| compound | space group | system | theory | remark | largest spin moment on one atom [μB] |
|---|---|---|---|---|---|
| NpH3 | P-3m1, #164 | (0001) in-plane biaxial strain of +3.6% | HSE06 | doubtful: the result may have an error that comes from the set-up or the analysis | 2.916 |
| SrMgCoGa2 | P4/mmm, #123 | opposite spins on successive (100) layers | r²SCAN | - | 0.507 |